DFT results

Compound	System	Theory	Minimum N-Pt distance between adsorbate N and surface Pt [Å]
N2H4 adsorbed on bare Pt(111)	coverage 0.94 per nm², intact	rev-vdW-DF2	2.10